First-principles data

Crystal	Space group	Method	Result
FePt2	Cmcm	r2SCAN meta-GGA	resistivity times mean free path along worst axis 14.0 ×10⁻¹⁶ Ω m²; spin polarisation of current 31 %
Ba3SrN2F2	Cm, monoclinic	r2SCAN meta-GGA	mean Bader charge (Ba) 1.35 e; mean Bader charge (Sr) 1.51 e; mean Bader charge (N) -1.88 e; mean Bader charge (F) -0.90 e